First-principles data

- low-density amorphous InGaZnO4 (5.53 g/cm³), O atom (bonded to 1 Ga and 2 Zn; 3.03 Å from the defect) at an O vacancy holding one H (charge -1; as H on metal; the missing O was bonded to 1 In and 2 Zn; nearest metals Zn at 1.2 Å, In at 1.9 Å, Zn at 2.1 Å, Ga at 3.1 Å and Zn at 3.7 Å): LAK on r²SCAN geometries (remark: such values missed their lab check; a learned potential made the glass; metals trap two of the electrons, and in HSE06 such forms are almost never as stable as charge +1; includes a lasting rearrangement of the glass) ¹⁷O C_Q 4.41 MHz